Computed values

At the DFT-r2SCAN level, tetragonal Cs2CI (space group I-42d, tetragonal) shows a V/N of 42.5 Å³/atom.
At the r²SCAN+rVV10 level, SbSiSe4 (space group C2/c) shows a ΔHf of -0.36 eV/atom.
At the r²SCAN+rVV10 level, rhombohedral Si2O3NH (space group R3m, rhombohedral) shows a shear modulus of 28 GPa and a Young's modulus of 61 GPa.
At the DFT-r2SCAN level, orthorhombic Al6B (space group Cmcm, orthorhombic) shows a ρ of 2.80 g/cm3, an energy above the convex hull of competing phases of 59 meV atom⁻¹, a cohesive energy per atom of 3.92 eV/atom and a density of states at the Fermi level of 0.33 per eV per atom.
At the r²SCAN+U level, Cr2WO4Cl4 (space group I41/amd) shows a ΔHf of -1.80 eV/atom.
According to DFT-r2SCAN, AuCrS2 (space group P63/mmc) has an avg. altermagnetic splitting ΔE_avg of 0.014 eV and an energy by which the lowest altermagnetic ordering is favored over its best non-AM competitor of 3.7 meV per magnetic atom.
According to r²SCAN+rVV10, anti-Ruddlesden–Popper Ba4As2O has a shear modulus of 25 GPa and a Young's modulus of 62 GPa.
According to DFT-r2SCAN, a (110)-oriented monoclinic alumina surface (space group Cc, monoclinic) (remark: may be polar) has a surface energy per unit area of 1.43 J m-2. In experiments on Al2O3 (phase not stated), the mean surface energy is 0.905 J/m² (face).
According to r²SCAN+rVV10, monoclinic Y2Cr2S5 (space group P2_1/c, monoclinic) has a ρ of 4.13 g/cm3, an energy above the convex hull of competing phases of 35 meV atom⁻¹ and a cohesive energy per atom of 5.22 eV/atom.
According to DFT-HSE06, monoclinic LaCo2AlO5 (space group P2_1, monoclinic) has a computed Eg^dir of 3.52 eV and a ρ of 5.00 g/cm3.
At the DFT-r2SCAN level, tetragonal BaMgMnN2 (space group P4/nmm, tetragonal) shows a magnetization M of 0.00 Bohr magnetons per atom.
At the PBEsol+DMFT at 600 K with J = 0.7 eV and a fixed double counting, paramagnetic level, orthorhombic TiMnSi (space group Pnma, orthorhombic) (j: 0.7, double counting: fixed, bands: pbesol, kelvin: 600) shows a DMFT spectral gap in the paramagnetic state of 0.0 eV, a DMFT mass enhancement of 3.01, a Sommerfeld coefficient γ per formula unit from DMFT of 33.9 mJ/(mol K²), a maximum persistent local magnetic moment along one axis in the paramagnetic state (DMFT) of 1.50 μB and a largest DMFT instantaneous local moment m_inst along the spin quantisation axis of 2.39 μB.
According to DFT-HSE06, rhombohedral MgOs2O6 (space group R3, rhombohedral) has a computed E_gap of 1.71 eV.
At the DFT-r2SCAN level, Tc4Os3Al (space group P-1) shows a V/N of 14.1 Å³/atom.
At the DFT-r2SCAN level, rhombohedral Sc2AsP (space group R-3m, rhombohedral) shows a ρ of 4.14 g/cm3, an energy above the convex hull of competing phases of 3 meV atom⁻¹, a cohesive energy per atom of 5.22 eV/atom and a density of states at the Fermi level of 0.11 per eV per atom.
According to r²SCAN+DMFT at 600 K with a fixed double counting, paramagnetic, orthorhombic Ni3Pt4 (space group Immm, orthorhombic) (double counting: fixed, bands: r2scan, kelvin: 600) has a DMFT spectral gap in the paramagnetic state of 0.0 eV, a maximum persistent local magnetic moment along one axis in the paramagnetic state (DMFT) of 0.35 μB and a largest DMFT instantaneous local moment m_inst along the spin quantisation axis of 1.05 μB.
At the DFT-r2SCAN level, the (001) surface of LaCoSi (space group P4/nmm) shows a surface energy per unit area of 0.37 J m-2.
At the DFT-r2SCAN level, orthorhombic Nb5Si2 (space group Fmmm, orthorhombic) shows a computed E_gap of 0.00 eV.
At the DFT-r2SCAN level, cubic Nb6Mo2CN (space group Fm-3m, cubic) shows a V/N of 15.6 Å³/atom.
According to DFT-r2SCAN, the (10-10) surface of HgGaAsPo (space group P3m1) has a surface energy per unit area of 0.12 J m-2.
At the r²SCAN+DMFT at 300 K, paramagnetic level, hexagonal Li2VMo3N6 (space group P6_3/mcm, hexagonal) (double counting: following, bands: r2scan, kelvin: 300) shows a DMFT spectral gap in the paramagnetic state of 0.0 eV, a maximum persistent local magnetic moment along one axis in the paramagnetic state (DMFT) of 0.73 μB and a largest DMFT instantaneous local moment m_inst along the spin quantisation axis of 1.72 μB.
According to r²SCAN+rVV10, Nb3As4 (space group P63/mmc) has a ρ of 7.43 g/cm3, a cohesive energy per atom of 5.26 eV/atom and a density of states at the Fermi level of 0.361 per eV per atom.
At the DFT-PBEsol level, the (10-1) surface of P3N5 (space group P21/c) shows a surface energy per unit area of 0.77 J m-2.
According to DFT-PBEsol, rhombohedral YCo2Cu (space group R-3m, rhombohedral) has a magnetization M of 0.50 Bohr magnetons per atom.
At the DFT-r2SCAN level, cubic CoAlB3O7(OH) (space group P-43m, cubic) shows a K0 of 251 GPa.
At the DFT-r2SCAN level, hexagonal NbMn3Al9 (space group P6_3/mmc, hexagonal) shows a maximum atomic magnetic moment μ_max of 2.20 μB, a net magnetization of 0.00 T, an absolute value of the spin polarization at EF of 0.00 % and an E(lowest non-FM order) − E(FM) of -8 meV per magnetic atom.
At the r²SCAN+rVV10 level, trigonal ZrTaV2Se6 (space group P3, trigonal) shows a V/N of 20.8 Å³/atom.
At the DFT-r2SCAN level, orthorhombic Sc2WN4 (space group Pmma, orthorhombic) shows a ΔHf of -1.41 eV/atom.
At the r²SCAN+rVV10 level, monoclinic Mg3VN2Se2 (space group Pc, monoclinic) shows a V/N of 16.1 Å³/atom.
At the r²SCAN+U+rVV10 level, rhombohedral NiCo2SnO6 (space group R3, rhombohedral) shows a ρ of 6.71 g/cm3 and an energy above the convex hull of competing phases of 98 meV atom⁻¹.
According to r²SCAN+rVV10, trigonal bismuth monochloride (space group P-3m1, trigonal) has a ΔHf of -0.56 eV/atom. Measurements on BiCl (phase not stated) find a formation enthalpy of -131 kJ/mol, or -0.679 eV/atom (298 K).
According to DFT-r2SCAN, forsterite (magnesium orthosilicate) has a shear modulus of 84 GPa and a Young's modulus of 208 GPa. As measured, Mg2SiO4 (Pnma) has a shear modulus of 81.2 GPa (olivine, single crystal, 298 K, Hill average of single-crystal constants, resonance) and a Young's modulus of 201 GPa (orthorhombic, polycrystal, 293 K).